Relaxed structures from a DFT study of In on P's site at the In core of the 90° Shockley partial in InP (F-43m)

They can include metastable forms and reference structures, such as a clean host or a free molecule. Learned potentials proposed many of the starting structures, and made any amorphous part.

The defect in the dipole's cell (In289P287, charge +1, net moment 1 μB), relaxed in r2SCAN:
576
Lattice="20.4103 -20.5032 0.021 22.9027 20.5032 -0.0398 0 0 16.707" pbc="T T T"
In 23.623 -16.652 0.021
P 23.511 -14.094 0.009
P 11.418 -10.681 0.021
P 28.305 -7.249 -0.001
In 30.706 -6.422 0.02
In 8.99 -6.346 0.013
P 30.786 -3.857 0.005
P 37.703 -3.93 -0.002
P 8.948 -3.764 0.013
In 3.991 -2.974 0.009
In 1.136 0.43 0.003
In 14.296 0.524 0.004
P 36.88 2.929 -0.007
P 7.92 3.058 -0.004
In 17.286 3.841 -0.013
In 24.47 3.869 -0.018
P 17.4 6.395 0
P 24.591 6.424 -0.009
P 31.879 6.356 0.038
In 34.305 7.239 -0.008
In 19.798 7.255 -0.01
In 27.014 7.273 -0.002
P 12.654 9.805 -0.012
P 19.832 9.812 0
P 27.061 9.837 -0.007
In 15.049 10.634 0.03
In 22.23 10.684 -0.012
In 29.482 10.698 0.006
P 22.193 13.244 -0.017
P 29.472 13.269 -0.015
In 17.401 14.026 -0.005
In 24.598 14.104 -0.022
In 19.65 17.49 -0.031
P 3.57 -0.436 0.071
In 8.473 0.547 0.098
In 31.861 3.777 0.111
P 15.013 13.18 0.086
In 33.191 -3.086 0.287
P 33.938 -0.616 0.901
P 36.01 -0.631 1.742
P 12.789 -3.808 1.994
In 15.271 -2.953 2.049
P 30.049 -0.494 2.001
P 15.678 -0.413 1.994
P 22.929 -0.427 2.043
In 18.119 0.421 2.04
In 40.863 0.442 2.038
In 25.373 0.45 1.983
In 9.055 7.314 2.041
In 23.241 17.51 2.047
P 22.862 20.056 2.043
P 17.631 -17.515 2.09
In 20.04 -16.651 2.097
P 19.915 -14.098 2.094
P 27.076 -14.025 2.083
In 15.032 -13.285 2.098
In 22.318 -13.238 2.096
P 15.042 -10.707 2.094
P 22.287 -10.682 2.087
P 29.447 -10.652 2.08
In 31.861 -9.885 2.089
In 10.214 -9.781 2.114
In 17.466 -9.836 2.093
In 24.682 -9.81 2.091
P 17.523 -7.268 2.09
P 24.722 -7.257 2.082
P 31.849 -7.35 2.091
P 10.237 -7.193 2.105
In 12.693 -6.379 2.058
In 19.948 -6.41 2.085
In 27.121 -6.411 2.083
P 27.229 -3.854 2.07
P 5.266 -3.798 2.104
P 20.101 -3.849 2.083
In 36.522 -3.143 2.101
In 22.523 -2.969 2.07
In 29.626 -3.034 2.09
In 7.692 -2.89 2.128
In 4.836 0.442 2.121
In 11.322 0.719 2.12
P 4.401 2.983 2.082
P 18.452 2.969 2.069
P 25.694 2.996 2.055
P 11.356 3.234 2.13
In 35.544 3.711 2.079
In 20.86 3.846 2.067
In 28.152 3.825 2.068
In 6.745 3.94 2.072
In 13.788 3.936 2.082
P 35.507 6.307 2.068
P 20.985 6.403 2.079
P 28.235 6.392 2.078
P 13.831 6.471 2.087
In 30.67 7.234 2.13
In 16.238 7.262 2.091
In 23.389 7.279 2.078
P 16.247 9.806 2.113
P 23.436 9.839 2.079
P 30.703 9.816 2.094
In 18.639 10.66 2.09
In 25.849 10.702 2.079
P 18.594 13.212 2.091
P 25.83 13.266 2.07
In 20.981 14.084 2.073
In 28.248 14.139 2.074
P 20.853 16.64 2.056
In 34.232 -6.535 2.221
P 7.317 -0.338 2.217
P 33.03 2.882 2.248
P 34.172 -3.998 2.409
In 32.353 0.415 2.647
In 28.825 0.43 4.032
In 37.093 0.421 3.991
In 11.617 -2.956 4.113
P 12.331 -0.473 4.103
P 26.438 -0.433 4.119
P 39.575 -0.443 4.053
In 1.157 0.432 4.146
In 21.73 0.437 4.135
P 22.057 2.986 4.147
P 36.851 2.963 4.148
In 39.292 3.827 4.13
In 24.481 3.856 4.143
P 24.459 16.652 4.139
In 19.65 17.522 4.131
P 21.232 -17.522 4.184
In 23.627 -16.656 4.191
P 16.279 -14.119 4.179
P 23.506 -14.103 4.185
In 18.697 -13.254 4.179
In 25.892 -13.228 4.19
P 11.422 -10.694 4.194
P 18.681 -10.694 4.174
P 25.852 -10.68 4.18
In 28.247 -9.853 4.174
In 13.844 -9.808 4.181
In 21.092 -9.832 4.175
P 21.145 -7.274 4.167
P 28.25 -7.314 4.173
P 13.883 -7.228 4.174
In 30.665 -6.584 4.186
In 16.322 -6.377 4.172
In 23.547 -6.397 4.167
In 9.032 -6.26 4.196
P 30.646 -4.062 4.163
P 37.714 -3.904 4.202
P 16.439 -3.807 4.171
P 23.688 -3.842 4.157
P 9.058 -3.648 4.205
In 3.961 -2.983 4.18
In 18.903 -2.972 4.163
In 26.092 -2.979 4.155
P 3.572 -0.439 4.161
P 19.277 -0.427 4.157
In 14.721 0.43 4.183
P 29.349 2.949 4.178
P 14.914 2.987 4.15
P 7.855 3.133 4.181
In 17.311 3.841 4.168
In 10.198 4.073 4.234
P 31.875 6.346 4.241
P 17.402 6.395 4.18
P 24.602 6.418 4.158
P 10.23 6.585 4.166
In 34.308 7.223 4.163
In 12.653 7.309 4.175
In 19.8 7.253 4.17
In 27.024 7.278 4.162
P 12.645 9.845 4.175
P 19.83 9.808 4.174
P 27.076 9.847 4.162
In 15.057 10.622 4.209
In 22.227 10.68 4.168
In 29.499 10.725 4.174
P 22.186 13.237 4.161
P 29.511 13.308 4.159
In 17.403 14.044 4.185
In 24.589 14.096 4.155
In 31.845 3.768 4.331
P 15.034 13.159 4.262
In 8.371 0.618 4.386
In 32.932 -3.121 4.488
P 32.254 -0.632 5.125
In 10.814 0.618 5.795
P 30.173 -0.626 5.944
P 36.132 -0.504 6.138
In 40.83 0.424 6.144
P 17.539 -7.263 6.246
P 20.11 -3.848 6.238
In 29.588 -3.12 6.235
In 22.53 -2.969 6.245
P 22.918 -0.427 6.223
In 25.333 0.465 6.225
P 25.672 3.007 6.242
P 11.407 3.074 6.223
In 20.886 3.845 6.242
In 13.804 3.882 6.248
In 28.116 3.854 6.237
P 13.828 6.431 6.245
In 23.4 7.27 6.248
P 25.809 13.242 6.243
In 20.981 14.093 6.246
In 28.223 14.102 6.242
P 20.846 16.652 6.224
In 23.236 17.519 6.224
P 22.863 20.069 6.186
P 17.603 -17.529 6.261
In 20.017 -16.666 6.267
P 19.903 -14.11 6.27
P 27.069 -14.046 6.294
In 15.077 -13.247 6.271
In 22.307 -13.249 6.272
P 15.065 -10.683 6.261
P 22.279 -10.691 6.266
P 29.44 -10.633 6.28
In 31.855 -9.864 6.291
In 10.218 -9.784 6.281
In 17.485 -9.824 6.26
In 24.672 -9.815 6.264
P 24.709 -7.264 6.26
P 31.85 -7.325 6.298
P 10.236 -7.196 6.279
In 19.96 -6.406 6.252
In 27.11 -6.437 6.264
In 12.68 -6.334 6.27
P 27.193 -3.884 6.256
P 5.209 -3.845 6.265
P 12.752 -3.747 6.279
In 36.517 -3.051 6.275
In 7.615 -2.922 6.273
In 15.257 -2.931 6.284
P 7.007 -0.424 6.308
In 4.63 0.43 6.296
In 18.134 0.429 6.285
P 4.365 2.985 6.274
P 18.481 2.976 6.252
In 35.639 3.834 6.279
In 6.725 3.908 6.291
P 20.996 6.403 6.255
P 28.224 6.414 6.258
P 35.557 6.393 6.254
In 9.036 7.336 6.27
In 16.228 7.254 6.271
In 30.658 7.259 6.305
P 16.243 9.801 6.296
P 23.435 9.829 6.253
P 30.7 9.833 6.269
In 18.638 10.651 6.263
In 25.846 10.682 6.251
P 18.601 13.201 6.264
In 34.243 -6.524 6.366
P 15.681 -0.392 6.376
P 33.216 2.936 6.431
P 34.198 -3.982 6.484
In 33.85 0.461 6.821
P 10.505 -0.476 8.086
P 26.625 -0.42 8.244
In 29.117 0.44 8.184
In 37.374 0.396 8.172
In 13.849 -9.829 8.349
P 13.909 -7.26 8.323
P 21.144 -7.263 8.345
In 16.344 -6.41 8.339
In 23.549 -6.388 8.348
P 16.494 -3.854 8.326
P 23.697 -3.827 8.336
In 18.937 -2.992 8.334
In 11.276 -2.941 8.264
In 26.102 -2.949 8.336
P 19.372 -0.458 8.318
P 39.766 -0.456 8.286
In 21.771 0.445 8.314
P 36.88 2.926 8.347
P 7.919 2.998 8.347
P 22.065 2.993 8.336
P 29.38 2.98 8.306
P 15.003 3.119 8.338
In 39.298 3.834 8.327
In 10.275 3.921 8.329
In 17.381 3.91 8.343
In 24.482 3.869 8.334
P 24.594 6.423 8.343
P 10.244 6.464 8.324
In 34.305 7.238 8.346
In 12.648 7.265 8.334
In 19.833 7.288 8.346
P 12.648 9.803 8.342
P 27.052 9.825 8.346
In 22.24 10.695 8.342
P 29.442 13.239 8.339
P 22.189 13.251 8.337
In 17.4 14.027 8.349
In 24.593 14.101 8.332
P 24.461 16.657 8.316
In 19.652 17.491 8.323
P 21.207 -17.527 8.362
In 23.594 -16.651 8.372
P 16.287 -14.113 8.361
P 23.501 -14.093 8.364
In 18.703 -13.249 8.362
In 25.876 -13.181 8.36
P 11.419 -10.682 8.375
P 18.682 -10.687 8.352
P 25.867 -10.634 8.356
In 21.092 -9.825 8.354
In 28.266 -9.788 8.364
P 28.302 -7.239 8.359
In 8.952 -6.386 8.368
In 30.707 -6.421 8.375
P 30.787 -3.856 8.36
P 37.704 -3.929 8.352
P 8.854 -3.828 8.367
In 3.967 -2.986 8.363
P 3.529 -0.448 8.41
In 1.106 0.424 8.354
In 8.135 0.427 8.414
P 31.878 6.355 8.391
P 17.44 6.45 8.355
In 27.016 7.265 8.351
P 19.844 9.836 8.355
In 15.045 10.633 8.385
In 29.472 10.676 8.36
P 15.013 13.18 8.44
In 14.566 0.604 8.485
In 31.86 3.777 8.464
In 33.192 -3.086 8.641
P 33.94 -0.616 9.256
In 12.072 0.602 9.733
P 36.013 -0.632 10.097
P 12.77 -3.756 10.265
In 25.384 0.453 10.337
P 17.628 -17.519 10.449
P 27.069 -14.041 10.43
In 15.034 -13.294 10.448
P 15.049 -10.72 10.435
P 22.284 -10.682 10.443
P 29.444 -10.662 10.439
In 31.857 -9.888 10.443
In 17.47 -9.841 10.441
In 24.678 -9.806 10.446
P 31.848 -7.352 10.445
P 17.532 -7.275 10.435
P 24.719 -7.252 10.437
In 19.953 -6.41 10.435
In 27.117 -6.402 10.441
In 12.683 -6.333 10.371
P 20.111 -3.849 10.43
P 27.226 -3.846 10.426
In 22.53 -2.963 10.422
In 29.625 -3.032 10.444
In 15.288 -2.938 10.388
P 30.043 -0.491 10.354
P 15.909 -0.445 10.409
P 22.944 -0.422 10.399
In 18.281 0.425 10.426
In 40.872 0.439 10.404
P 4.372 2.979 10.431
P 11.423 3.024 10.392
P 18.5 2.982 10.43
P 25.698 2.999 10.414
In 35.543 3.709 10.432
In 28.155 3.827 10.424
In 6.722 3.919 10.393
In 13.779 3.946 10.403
In 20.894 3.857 10.43
P 35.506 6.305 10.421
P 21.001 6.412 10.435
P 28.237 6.393 10.434
P 13.837 6.478 10.435
In 9.049 7.303 10.399
In 16.243 7.268 10.444
In 23.402 7.282 10.435
P 23.437 9.84 10.434
P 30.705 9.816 10.449
In 18.639 10.665 10.445
In 25.848 10.695 10.434
P 18.594 13.216 10.447
P 25.815 13.256 10.425
In 20.981 14.087 10.43
In 28.23 14.118 10.431
P 20.853 16.643 10.414
In 23.241 17.511 10.409
P 22.876 20.059 10.422
In 20.036 -16.654 10.458
P 19.912 -14.101 10.451
In 22.314 -13.239 10.454
In 10.217 -9.779 10.468
P 10.238 -7.191 10.452
P 5.225 -3.826 10.463
In 36.523 -3.145 10.456
In 7.648 -2.939 10.493
In 4.734 0.432 10.487
In 30.672 7.234 10.485
P 16.247 9.812 10.467
In 34.231 -6.538 10.576
P 7.17 -0.406 10.596
P 33.028 2.882 10.602
P 34.172 -4 10.763
In 32.35 0.415 10.999
P 12.39 -0.478 12.057
In 37.094 0.422 12.346
In 11.659 -2.926 12.421
P 39.576 -0.443 12.414
In 28.824 0.432 12.39
P 21.233 -17.525 12.545
P 16.278 -14.119 12.535
P 23.505 -14.105 12.542
In 18.696 -13.254 12.536
In 25.89 -13.23 12.534
P 11.422 -10.695 12.546
P 18.679 -10.694 12.53
P 25.85 -10.681 12.531
In 28.245 -9.853 12.528
In 13.846 -9.816 12.511
In 21.089 -9.831 12.53
P 21.142 -7.272 12.523
P 28.248 -7.314 12.527
P 13.89 -7.242 12.469
In 30.663 -6.585 12.539
In 16.327 -6.39 12.515
In 23.543 -6.394 12.523
In 9.041 -6.25 12.542
P 30.644 -4.062 12.516
P 16.458 -3.826 12.502
P 23.686 -3.838 12.514
P 9.083 -3.637 12.545
In 3.964 -2.984 12.55
In 18.916 -2.975 12.51
In 26.09 -2.974 12.512
P 26.436 -0.428 12.481
In 1.174 0.431 12.537
In 14.743 0.401 12.491
In 21.784 0.439 12.516
P 14.912 2.974 12.474
P 22.068 2.991 12.519
P 29.348 2.95 12.535
P 36.851 2.963 12.503
P 7.844 3.136 12.505
In 17.302 3.834 12.506
In 39.292 3.826 12.488
In 24.489 3.86 12.506
In 10.238 3.959 12.47
P 17.405 6.39 12.528
P 24.607 6.422 12.517
P 10.249 6.497 12.485
In 34.307 7.222 12.516
In 12.649 7.3 12.518
In 19.801 7.252 12.521
In 27.028 7.282 12.519
P 12.641 9.836 12.528
P 19.831 9.808 12.528
P 27.08 9.851 12.518
In 22.227 10.68 12.523
In 29.503 10.73 12.528
P 22.187 13.238 12.518
P 29.518 13.313 12.511
In 17.401 14.042 12.542
In 24.59 14.097 12.513
P 24.462 16.654 12.501
In 19.649 17.521 12.49
In 23.627 -16.658 12.553
P 37.713 -3.906 12.558
P 3.597 -0.436 12.59
P 19.355 -0.439 12.559
P 31.874 6.346 12.597
In 15.053 10.616 12.564
P 15.032 13.154 12.618
In 8.255 0.613 12.675
In 31.845 3.768 12.686
In 32.931 -3.122 12.841
P 32.252 -0.633 13.478
In 10.816 0.618 13.649
P 30.173 -0.627 14.298
P 12.811 -3.831 14.544
P 36.127 -0.505 14.49
In 40.83 0.427 14.505
P 11.398 3.018 14.544
P 17.607 -17.525 14.619
In 20.024 -16.664 14.628
P 19.903 -14.108 14.627
P 27.079 -14.031 14.637
In 15.074 -13.241 14.623
In 22.308 -13.248 14.629
P 15.058 -10.676 14.608
P 22.277 -10.69 14.622
P 29.45 -10.657 14.618
In 31.857 -9.866 14.643
In 10.217 -9.784 14.634
In 17.481 -9.824 14.615
In 24.671 -9.818 14.616
P 17.533 -7.263 14.602
P 24.707 -7.266 14.613
P 10.242 -7.195 14.625
In 12.703 -6.396 14.578
In 19.955 -6.407 14.609
In 27.108 -6.437 14.617
P 20.107 -3.851 14.597
P 27.191 -3.885 14.61
P 5.254 -3.819 14.624
In 29.586 -3.12 14.589
In 36.514 -3.052 14.629
In 15.28 -2.959 14.609
In 22.527 -2.972 14.604
In 7.675 -2.9 14.628
P 22.93 -0.431 14.613
In 18.115 0.42 14.63
In 25.341 0.466 14.598
P 4.393 2.983 14.627
P 18.448 2.968 14.607
P 25.675 3.008 14.605
In 20.861 3.84 14.601
In 35.638 3.835 14.632
In 6.741 3.931 14.623
In 13.775 3.871 14.554
In 28.118 3.857 14.596
P 13.825 6.421 14.589
P 20.987 6.399 14.609
P 28.225 6.416 14.615
P 35.556 6.394 14.607
In 16.225 7.243 14.617
In 9.062 7.305 14.583
In 23.394 7.27 14.604
P 16.242 9.791 14.649
P 23.437 9.831 14.608
P 30.699 9.835 14.623
In 18.636 10.645 14.617
In 25.85 10.691 14.605
P 18.601 13.196 14.619
P 25.825 13.254 14.598
In 20.981 14.091 14.602
In 28.242 14.123 14.595
P 20.849 16.65 14.581
In 23.238 17.519 14.585
P 22.863 20.068 14.559
P 31.849 -7.328 14.651
In 34.242 -6.526 14.72
P 15.656 -0.414 14.703
In 4.742 0.435 14.705
In 30.658 7.261 14.661
P 34.196 -3.983 14.837
P 7.164 -0.384 14.781
P 33.216 2.936 14.785
In 33.847 0.462 15.173
In 11.449 -0.261 16.249
In 29.122 0.438 16.541
In 37.367 0.398 16.523
In 11.456 -3.071 16.6
P 39.754 -0.458 16.636
P 26.632 -0.425 16.608
In 10.272 3.95 16.641
P 21.23 -17.521 16.716
P 16.283 -14.104 16.716
In 18.701 -13.244 16.716
In 25.886 -13.18 16.711
P 18.677 -10.683 16.709
P 25.871 -10.635 16.706
In 13.85 -9.829 16.706
In 21.09 -9.824 16.709
In 28.274 -9.8 16.702
P 13.903 -7.26 16.681
P 21.14 -7.264 16.702
In 16.339 -6.41 16.697
In 23.547 -6.394 16.703
P 16.483 -3.853 16.688
P 23.696 -3.833 16.694
In 18.927 -2.997 16.691
In 26.101 -2.953 16.692
P 19.318 -0.457 16.69
In 21.731 0.44 16.681
P 14.873 3.032 16.684
P 22.048 2.988 16.69
P 29.383 2.979 16.662
In 39.296 3.842 16.68
P 10.26 6.485 16.666
In 12.666 7.268 16.682
P 24.48 16.662 16.67
